DFT results

(1-10)-oriented Ag2CaF6 surface [No. 2], terminated by F over F, F and CaAg2 / r2SCAN+rVV10 / surface formation energy: 0.37 J/m²
double perovskite Ba2ScNbO6 [Fm-3m], (110) surface, ending in half a plane of O over half a plane of O and Ba2ScNbO2 / r2SCAN meta-GGA / surface formation energy: 1.37 J/m²
(110)-oriented L21 GaTaNi2 surface, terminated by GaTaNi2 over GaTaNi2 / r2SCAN meta-GGA / surface formation energy: 2.09 J/m²
Sc6GeS4 [Cmcm], (100) surface, ending in Sc6GeS4 over Sc6GeS4 / r2SCAN meta-GGA / surface formation energy: 1.36 J/m²
(10-10)-oriented hexagonal GaPtMn surface [No. 194], terminated by a half layer of Mn over PtGa / r2SCAN meta-GGA / surface formation energy: 1.75 J/m²
(21-34)-oriented ScGd3O6 surface [No. 148], terminated by GdO over GdO and O / r2SCAN meta-GGA / surface formation energy: 1.26 J/m²
(112)-oriented AlCu3 surface [No. 139], terminated by AlCu3 over AlCu3 / r2SCAN meta-GGA / surface formation energy: 1.49 J/m²
Mo2N [P63/mmc], (0001) surface, ending in half a plane of N over Mo / r2SCAN meta-GGA / surface formation energy: 2.55 J/m²
(001)-oriented ZnCuPt2 surface [No. 139], terminated by a half layer of CuZn over 2 Pt / r2SCAN meta-GGA / surface formation energy: 1.95 J/m²
(011)-oriented CuLaTeS surface [No. 14], terminated by Cu over Te / r2SCAN meta-GGA / surface formation energy: 0.57 J/m²
Sc4SiS2 [Cmcm], (001) surface, ending in half a plane of Sc over S, Sc and ScSi / r2SCAN meta-GGA / surface formation energy: 1.21 J/m²
(100)-oriented ytterbium hexaboride surface [No. 221], terminated by a half layer of Yb over B / r2SCAN meta-GGA / surface formation energy: 2.61 J/m²
(10-10)-oriented Rh2Mg3Sc3 surface [No. 189], terminated by a half layer of ScMg over Mg / r2SCAN meta-GGA / surface formation energy: 1.07 J/m²
(111)-oriented Ga2RhRu surface [No. 225], terminated by a half layer of Rh over Ga / r2SCAN meta-GGA / surface formation energy: 2.20 J/m²
AlRuO4 [P21/c], (010) surface, ending in 2 O over AlRu / r2SCAN meta-GGA / surface formation energy: 1.35 J/m²
rock-salt ScBi [Fm-3m], (111) surface, ending in half a plane of Sc over Bi / r2SCAN+rVV10 / surface formation energy: 1.38 J/m²
TiMoC2 [R-3m], (0001) surface, ending in half a plane of Ti over C / r2SCAN meta-GGA / surface formation energy: 3.55 J/m²
(110)-oriented chromium pentafluoride surface [No. 57], terminated by F over 2 F / r2SCAN+U+rVV10 / surface formation energy: 0.10 J/m²
(001)-oriented C49 hafnium digermanide surface, terminated by HfGe2 over HfGe2 / r2SCAN meta-GGA / surface formation energy: 1.15 J/m²
(010)-oriented Bi2Au2Ca3 surface [No. 65], terminated by a half layer of Ca over Bi / r2SCAN+rVV10 / surface formation energy: 0.78 J/m²
(103)-oriented Sr2Sb surface [No. 139], terminated by a half layer of Sr over Sr and Sb / r2SCAN+rVV10 / surface formation energy: 0.70 J/m²
(110)-oriented PdSr surface [No. 63], terminated by Sr over Pd / r2SCAN meta-GGA / surface formation energy: 0.85 J/m²
HfWSi [Pnma], (100) surface, ending in Si over W / r2SCAN meta-GGA / surface formation energy: 2.94 J/m²
(001)-oriented anticotunnite lithium oxide surface, terminated by Li over O / r2SCAN meta-GGA / surface formation energy: 0.73 J/m²